Calculated properties

Q: What does hybrid DFT (HSE06) give for a neutral vacant Al site (next to 3 Al, 4 Pt and 3 Ru) in monoclinic Ru<sub>3</sub>Pt<sub>4</sub>NiAl<sub>4</sub> (space group Cm) (36-atom simulation cell, with respect to the elemental phases) (remark: doubtful: it includes the strain energy of another functional's geometry)?
A: The formation energy is 1.45 eV.

Task: estimate the DFT-PBEsol result for a neutral Pt-on-Mg antisite (10-fold site) in tetragonal Mg<sub>4</sub>YPt<sub>5</sub> (space group P4/mmm) (40-atom simulation cell, with respect to the elemental phases).
Answer: formation energy 1.21 eV

Q: What does PET-OMat-S (machine-learned potential) give for a neutral Ge-on-I antisite (next to 1 Ge and 2 Sr) in a sheet of SrGe2I6 (27-atom cell, from the pure elements)?
A: The formation energy is 4.06 eV.

Q: What does DFT (r2SCAN) give for a neutral Co-on-Al antisite (site 1 of 3) in TiCo6Al5 (space group Cmmm) (36-atom cell, from the pure elements)?
A: The formation energy is 0.79 eV.

Q: What does rVV10 give for a neutral vacant Se site (site 2 of 4) in trigonal InBi<sub>4</sub>Se<sub>7</sub> (space group P-3m1) (36-atom simulation cell, with respect to the elemental phases)?
A: The formation energy is 1.25 eV.

Q: What does MACE-MPA-0 (machine-learned potential) give for a neutral Al-on-Co antisite (8-fold site) in TiIr2Co3Al2 (space group P-4m2) (32-atom cell, from the pure elements)?
A: The formation energy is -1.75 eV.

Task: estimate the PET-OMat-S (machine-learned potential) result for a neutral vacant P site (site 5 of 5) in monoclinic Ga<sub>6</sub>AlP<sub>5</sub>As<sub>2</sub> (space group Cm) (42-atom simulation cell, with respect to the elemental phases).
Answer: formation energy 3.46 eV

Task: estimate the hybrid DFT (HSE06) result for a neutral Li-on-Pb antisite in β-LiPb (32-atom supercell, Pb-rich conditions) (remark: doubtful: it includes the strain energy of another functional's geometry).
Answer: formation energy 0.59 eV